r2SCAN+rVV10 predicts that a free-standing (001) film of 8 cation layers cut from polar orthorhombic (Pca21) HfO2 (polar axis c, with 2 H2O taken up on each face per 26 Å² cell, faces named by its polarization as cut) (remark: not checked against measurements) has an E_rel of the parent crystal (reference: bulk monoclinic P21/c) of 44.8 meV per cation.